Simulation summary

Task: estimate the harmonic transition-state theory on r²SCAN+rVV10//rev-vdW-DF2 result for the reaction H2O* + F* → HF* + OH* on the Mo(111) surface (remark: the same calculation in rev-vdW-DF2 missed its lab check on barriers).
Answer: log10 kb (s⁻¹ per site, unit coverages) at 300 °C 11.4

Q: What does harmonic transition-state theory on r²SCAN+rVV10//rev-vdW-DF2 give for the reaction Ru(C2H5)Cp(CO)* → RuCp(CO)* + C2H5* on Ru(10-11) (remark: the same calculation in rev-vdW-DF2 missed its lab check on barriers; the barrier may be far too high, as the path may not begin at the reactant's lowest pose; the path may not begin at the reactant's pose)?
A: The log10 kb (s⁻¹ per site, unit coverages) at 300 °C is -0.2.

Task: estimate the harmonic transition-state theory on optB88-vdW//rev-vdW-DF2 result for cleavage of hydrogen from surface-bound CHNH, with HCN and H both staying adsorbed, on tetragonal MoSi2(112) terminated by silicon (remark: the same calculation in rev-vdW-DF2 missed its lab check on barriers; the surface itself rearranges).
Answer: log10 kb (s⁻¹ per site, unit coverages) at 300 °C 0.8